Computed values

1. Ni3GeSi2, (001) film, about 8 Å thick ({101} on the underlying tetragonal axes), with Co for the outermost Ni: GGA-PBEsol work function 4.56 eV
2. Ca$_{3}$Ga$_{4}$Al$_{2}$ (010) (C2/m, #12), 4.4 Å film: GGA-PBEsol work function 2.88 eV
3. Ba$_{6}$Pd$_{2}$Zn, (11-20)-cut slab, about 8 Å thick (on the ordered crystal's own axes), with Sr for the outermost Ba: GGA-PBEsol work function 2.43 eV
4. ScAu4 (I4/m), (001) surface, 8.1 Å film: r²SCAN work function 4.34 eV
5. Mn3Fe2Co2 (R-3m), (11-20) surface, 4.8 Å film: r²SCAN (remark: doubtful) work function 4.56 eV
6. MnFe (10-10) (P-3m1, #164), 8.5 Å film: MVS (remark: doubtful) work function 4.68 eV
7. SrIrNiZn, (11-20) film, about 8 Å thick, with Co for the outermost Ir: GGA-PBEsol work function 3.73 eV
8. Ni$_{8}$SnAs$_{2}$ (100) (P-1, #2), 4.1 Å film: LDA work function 4.74 eV
9. SnCoGe (110) (F-43m, #216), 6.2 Å film: HSE (remark: doubtful) work function 4.66 eV
10. Rh$_{3}$Cu$_{7}$ (110) (C2/m, #12), 10.5 Å film: GGA-PBEsol work function 4.84 eV
11. TaNb2 (I4/mmm), (001) surface, 14.8 Å film: HSE work function 3.58 eV
12. Nb$_{6}$NiCu (100) (I4/mmm, #139), 4.6 Å film: GGA-PBEsol work function 4.46 eV
13. ThCo, (001)-cut slab, about 8 Å thick: GGA-PBEsol work function 3.40 eV
14. Zr$_{4}$Sb$_{2}$AsP (11-20) (P-3m1, #164), 3.8 Å film: r²SCAN work function 4.63 eV
15. Pd$_{8}$Zn$_{2}$As (001) (Immm, #71), 6.6 Å film: HSE work function 4.89 eV
16. Pt2Sn5 (R-3m), (10-11) surface, 3.9 Å film: GGA-PBEsol work function 4.33 eV
17. CoPt$_{3}$Ni$_{2}$ (100) (C2/m, #12), 12.9 Å film: PBEsol+SOC work function 5.34 eV
18. ZrTiMo$_{2}$C$_{4}$ (010) (C2/m, #12), 6.2 Å film: r²SCAN work function 3.71 eV
19. PdTe (R3m), (11-20) surface, 11.0 Å film: GGA-PBEsol work function 4.90 eV
20. TiAu$_{2}$Al (110) (P4/mmm, #123), 6.5 Å film: r²SCAN work function 4.44 eV
21. TiTaMo$_{3}$ (110) (Fmm2, #42), 10.4 Å film: HSE work function 3.86 eV
22. Ru$_{3}$Ir (0001) (P6$_{3}$/mmc, #194), 8.6 Å film: HISS work function 5.10 eV
23. RuRh$_{2}$Pd (11-20) (R-3m, #166), 5.4 Å film: r²SCAN work function 4.74 eV
24. Sc$_{3}$As$_{2}$S, (10-10)-cut slab, about 10 Å thick ({211} on the underlying cubic axes), with In for the outermost Sc: r²SCAN work function 4.87 eV